Simulation summary

formula; symmetry; case; functional; remark; result
IGZO (ZnInGaO4); R3m; As_In defect, ordered approximant, net defect charge +2 e; GGA-PBEsol; its small supercell probably lowers the symmetry; "As–O distance to the 4 nearest O neighbors 1.91 Å; radial force constant kr between As and each of its 4 nearest O neighbours 4.1 eV/Å²; As–O distance (5th nearest O atom) 1.91 Å; k_stretch(As–O) for the 5th nearest O 3.8 eV/Å²; As–O distance (6th nearest O atom) 1.93 Å; k_stretch(As–O) for the 6th nearest O 2.9 eV/Å²"
the reaction SiH4* → SiH3* + H* on Si-terminated tetragonal MoSi2(112) precovered with 7.3 O per nm²; -; 1.24 nm² cell; optB88-vdW//rev-vdW-DF2; "the same calculation in rev-vdW-DF2 missed its lab check on clean surfaces' barriers; the layer has a lower arrangement that the search missed; the surface itself rearranges; counts from the reactant's rearranged layer; may include a further rebuilding of the surface"; transition-state level on the energy profile, with the gas-phase reactant as zero 0.34 eV
amorphous SiO2 with 4.1 OH per nm²; -; "reaction [C4H10O2Si]H* + RuO4 → [C4H10O2Si]ORuO2(OH)* at a full inhibitor layer of butyltrihydroxysilane (bound by Si(nBu)(OH)3 + H* → SiC4H11O2* + H2O; 2.8 per nm²), 1.45 nm² cell"; HSE06-D3(BJ)//r²SCAN+rVV10; "not checked against measurements; one patch of a glass that a learned potential made; the slab has a lower form"; "apparent barrier (transition state vs. separated reactants) 0.73 eV; ΔE‡ (from the adsorbed state) 1.21 eV; reaction energy to the adsorbed products, relative to the separated reactants -1.53 eV"
silicon (100) surface (2×1) whose dimers each carry one hydrogen atom and one OH group, with all the groups on the same side of the row; -; "N atom (bonded to 2 C and Zr; accepting an H bond from O; one of 4 alike) of intact adsorbed Zr(NMe2)4, coverage 0.85 × 10¹⁴ cm⁻²"; PBEsol ΔSCF on r²SCAN+rVV10 geometries; "not checked against measurements; at best metastable, as a reacted form is lower"; N 1s binding energy shift with respect to N bound to 2 C and one Zr in gas-phase TDMAZr -0.80 eV
electron-impact ion-pair formation from gas-phase HNCO giving HNC⁺ and O⁻; -; parent molecule: isocyanic acid; ωB97M-V//ωB97X-D3(BJ); not checked against measurements; thermochemical threshold at 0 K 16.48 eV
isolated Mn⁰–Br⁰ atom pair; -; unrestricted formalism, lowest electronic state obtained; scalar-relativistic Hartree-Fock; unlike r2SCAN's; "net number of unpaired electrons at 1.6 Å 6; net number of unpaired electrons at 1.8 Å 6"
gas-phase reaction Zn(OMe)2 + HF → ZnF(OMe) + MeOH; -; -; r²SCAN-D4//PBE0-D3(BJ); "not checked against measurements; the saddle lies below the separated products; the reactants first form a complex; the barrier from the reactants' complex may be much higher"; single-step enthalpy barrier at 298 K from separated reactants -59.0 kJ/mol
corundum (aluminum(III) oxide); -; Li_i defect, most stable configuration on the diffusion path; HSE; "a rival form or path lies close; not checked against measurements"; "lowest of the three principal elastic dipole components, charge +1, Fermi level pinned to the VBM (positive = lattice dilation) -0.8 eV; middle of the three eigenvalues of the elastic dipole P, charge state q = +1, Fermi level pinned at the VBM, P > 0 for expansion -0.8 eV; maximum eigenvalue of the elastic dipole tensor Pij for q = +1 and EF = E_VBM (positive = expansive) 19.6 eV"
the reaction CH2NH2* → CH2NH* + H* on Co/Si-terminated CoSi2(110); -; -; optB88-vdW//rev-vdW-DF2; the same calculation in rev-vdW-DF2 missed its lab check; ETS − EIS, with the adsorbed reactant as initial state 0.85 eV
hydroxylated anatase TiO2(001), with 4.7 terminal OH per nm²; -; reaction O-H* + MoO2Cl2 → O-MoO2Cl* + HCl (first ligand exchange), 1.28 nm² cell; ωB97M-V//r²SCAN+rVV10; "r2SCAN+rVV10 missed its lab check on barriers; a more strongly bound state lies off this path"; "transition-state energy relative to the adsorbed state 0.56 eV; effective energy barrier including the desorption step (largest climb from any state to any later state) 0.71 eV"
isolated Ge⁰–Xe⁰ atom pair; -; lowest-lying state found, measured from the free-atom dissociation limit; scalar-relativistic LDA; not checked against measurements; "pair interaction energy at an interatomic distance of 0.3 Å 10187.2 eV; pair interaction energy at an interatomic distance of 0.35 Å 6896.8 eV; pair interaction energy at an interatomic distance of 0.4 Å 4836.3 eV; pair interaction energy at an interatomic distance of 0.45 Å 3400.9 eV; pair interaction energy at an interatomic distance of 0.5 Å 2456.7 eV; pair interaction energy at an interatomic distance of 0.6 Å 1385.8 eV"
amorphous In-Ga oxide (In:Ga = 1:2); -; "In atom (bonded to 5 O; to 6 O without the defect; 2.43 Å from the defect) at an O vacancy (charge 0; the missing O was bonded to 2 In and 1 Ga; nearest metals Ga at 1.6 Å, In at 1.9 Å, In at 2.4 Å, Ga at 3.0 Å and Ga at 3.4 Å)"; r²SCAN; "such values missed their lab check, which had only other elements; a learned potential made the glass"; "¹¹⁵In nuclear quadrupole coupling constant (C_Q) -129 MHz; EFG asymmetry parameter η 0.12"
reaction CHF2CHF2(g) + e⁻ → CHF2CF2⁻(g) + H(g); -; parent molecule: 1,1,2,2-tetrafluoroethane; ωB97M-V//ωB97X-D3(BJ); not checked against measurements; thermochemical threshold at 0 K 2.72 eV
gas-phase reaction [ZnMeI]2 → 2 ZnMeI; -; -; PBE0-D3(BJ); not checked against measurements; "enthalpy of dissociation at 298 K 58.6 kJ/mol; molar reaction entropy Δ_rS_m at 298 K and 1 bar 116 J/(mol K)"
native cobalt oxide, modelled as wurtzite CoO(0001) with 5.7 bridging OH/nm²; -; reaction O-H* + Ru(dmbd)(CO)3 → O-Ru(CO)3(dmbd·H)* (Ru(dmbd)(CO)3 = tricarbonyl(2,3-dimethylbutadiene)ruthenium), surface cell area 1.40 nm², p = 10 Pa; transition-state theory on optB88-vdW//r²SCAN+rVV10; "r2SCAN+rVV10 missed its lab check on sticking probabilities; a lower path may exist; the product can fall back, so it assumes a further step that takes 1 s; this method nearly closes the oxide's gap; with estimated vibrations"; "common logarithm of the net per-site reaction rate in s⁻¹ at 150 °C, competition from other reactions ignored -11.8; common logarithm of the net per-site reaction rate in s⁻¹ at 250 °C, competition from other reactions ignored -10.0; common logarithm of the net per-site reaction rate in s⁻¹ at 350 °C, competition from other reactions ignored -8.9; common logarithm of the net per-site reaction rate in s⁻¹ at 450 °C, competition from other reactions ignored -9.4"
amorphous HfO2 with 6.7 OH per nm²; -; "reaction HfCl4 → HfCl3* + Cl* at a full inhibitor layer of butylphosphonic acid (bound by BuPO3H2 + OH* → PC4H10O3* + H2O; 3.3 per nm²), 1.19 nm² cell"; HSE06-D3(BJ)//r²SCAN+rVV10; "not checked against measurements; a lower path may exist; one patch of a glass that a learned potential made; the top may be a constrained point on the way into the layer"; "apparent barrier (transition state vs. separated reactants) -0.43 eV; ETS(inhibited) − ETS(uninhibited), each at its best site 1.94 eV"
Ru substituting for one Pt atom at a depth of 4.6 Å in Pt(111); -; -; BEEF-vdW on rescaled rev-vdW-DF2 geometries; the same calculation in rev-vdW-DF2 missed its lab check on pure metals; ΔE_sub (Ru from Ru(s), Pt to Pt(s)) 0.05 eV
isolated Co⁰–Ru⁰ atom pair; -; unrestricted formalism, lowest electronic state obtained; scalar-relativistic r²SCAN; -; "⟨S²⟩ value at R = 0.3 Å 0.75; ⟨S²⟩ value at R = 0.35 Å 3.75; ⟨S²⟩ value at R = 0.4 Å 3.75; ⟨S²⟩ value at R = 0.45 Å 3.76; ⟨S²⟩ value at R = 0.5 Å 3.76; ⟨S²⟩ value at R = 0.6 Å 3.79"
AlF2I(a) → AlFI(a) + F(a) on NiAl(110)-Al/Ni; -; -; optB88-vdW//rev-vdW-DF2; "the same calculation in rev-vdW-DF2 missed its lab check; the top lies below the separated reactants or products"; transition-state level on the energy profile, with the gas-phase reactant as zero -1.37 eV
3R-moly disulfide; -; B_i defect; DD-RSH-CAM; "a lower state may be missing; a charge may not be stable; this method missed its lab check"; "(1+/0) defect level above the top of the valence band 0.49 eV; (1+/0) defect level below the bottom of the conduction band 0.90 eV; (0/1-) defect level above the top of the valence band 0.58 eV; (0/1-) defect level below the bottom of the conduction band 0.80 eV"
native copper oxide, modeled as Cu2O(100) with 5.6 bridging OH groups per nm², versus amorphous TiO2 with 4.1 OH groups per nm²; -; initial uptake of TiCl4 with no inhibitor, at 10 Pa precursor; transition-state theory on rev-vdW-DF2//r²SCAN+rVV10 (no better than guessing on published processes); "this method missed its lab check on sticking probabilities; first steps on ideal surfaces, not a film's selectivity; one patch of a glass that a learned potential made; this approach missed its lab check on selectivity; uptake on TiO2 may be too high"; "log₁₀ of the uptake-rate ratio of oxidized Cu to TiO2 at 150 °C -0.1; log₁₀ of the uptake-rate ratio of oxidized Cu to TiO2 at 250 °C -0.6"
SiFI3 adsorbed on the Si-terminated C54 TiSi2(111) surface; -; -; r²SCAN+rVV10//rev-vdW-DF2; the same calculation in rev-vdW-DF2 missed its lab check on binding energies; "harmonic ΔG_ads at 200 °C, 10 Pa 0.72 eV; harmonic ΔG_ads at 300 °C, 10 Pa 0.98 eV; harmonic ΔG_ads at 400 °C, 10 Pa 1.24 eV"
In-Ga-Zn oxide (amorphous, 4:2:3 metal atomic ratio); -; "O atom (bonded to 2 In and 1 Ga; 3.76 Å from the defect) at an O vacancy holding one H (charge -1; as H on metal; the missing O was bonded to 1 In, 1 Ga and 1 Zn; nearest metals Zn at 1.8 Å, In at 1.8 Å, In at 2.8 Å, In at 2.9 Å and Ga at 3.1 Å)"; r²SCAN; "not checked against measurements; a learned potential made the glass; metals trap two of the electrons, and in HSE06 such forms are almost never as stable as charge +1; without the cell's charged background, about 0.2 eV higher per unit of positive charge; with the core hole its sign may differ"; "O 1s binding energy shift in the initial-state approximation, relative to the O mean in the pristine film -0.19 eV; O 1s BE shift (initial state only, same atom, defective minus pristine) -0.07 eV"
hydroxylated ZrO2(-111) in the monoclinic phase, with 4.5 bridging OH/nm²; -; "reaction [C4H8O]H* + MoO2Cl2 → [C4H8O]MoOCl2(OH)* at a full inhibitor layer of butanal (bound by butanal + H* → C4H9O*; 3.0 per nm²), less one molecule per cell,, surface cell area 1.33 nm², p = 10 Pa"; transition-state theory on r²SCAN+rVV10; "not checked against measurements; the product can fall back, so it assumes a further step that takes 1 s; with estimated vibrations"; "common logarithm of the net per-site reaction rate in s⁻¹ at 250 °C, competition from other reactions ignored -19.5; common logarithm of the net per-site reaction rate in s⁻¹ at 400 °C, competition from other reactions ignored -15.2; common logarithm of the net per-site reaction rate in s⁻¹ at 550 °C, competition from other reactions ignored -13.8"